DFT results

| crystal | symmetry | system | functional | result | expt. |
|---|---|---|---|---|---|
| intermetallic Sc4Pd2AuGa | R-3m | - | DFT-r2SCAN | lattice constant a 4.703 Å; lattice constant c 23.22 Å | - |
| ZnO2 (zinc oxide) | Pa-3 | - | DFT-r2SCAN | lattice constant a 4.873 Å | a = 4.871 Å (cubic, X-ray diffraction) |
| CsNaSb | I4/mmm | - | DFT-r2SCAN | lattice constant a 5.526 Å; lattice constant c 16.58 Å; density 3.643 g/cm³; mean distance to the nearest neighbour 3.312 Å; shortest distance between two atoms 3.037 Å | - |
| intermetallic AgZn4 | C2/m | - | DFT-r2SCAN | lattice constant a 9.083 Å; lattice constant b 2.793 Å; lattice constant c 6.669 Å; density 8.325 g/cm³; mean distance to the nearest neighbour 2.688 Å; β of the conventional cell 119.4 ° | - |
| LaTaN2O | Pmc21 | S substituting for N (4-fold site), 1 in 16 | DFT-r2SCAN | lattice constant a 8.349 Å; lattice constant b 5.715 Å; lattice constant c 5.708 Å; mean distance from the doped site to its 2 nearest neighbours 2.395 Å; change in volume per atom 2.185 % | - |
| Sc4ZrN4 (scandium zirconium nitride) | I4/m | - | DFT-r2SCAN | lattice constant a 7.193 Å; lattice constant c 4.500 Å | - |
| ordered Mg0.25Zn0.75Te | Amm2 | Zn-site Cu (site 2 of 2), 1 in 12 | DFT-r2SCAN | lattice constant a 4.370 Å; lattice constant b 8.696 Å; lattice constant c 12.46 Å; mean distance from the doped site to its 4 nearest neighbours 2.607 Å; change in volume per atom -0.849 % | - |
| HfTi2SiO8 | Imm2 | - | DFT-r2SCAN | lattice constant a 6.419 Å; lattice constant b 6.461 Å; lattice constant c 5.935 Å | - |